Simulation summary

Formula, Symmetry, Theory, Remark, Energy of mixing from AgInO2 and AgInS2 in the R-3m structure [meV/atom]
AgInSO, P2/m, PBE0, doubtful: the cell and its end members may not have kept one structure, 121.9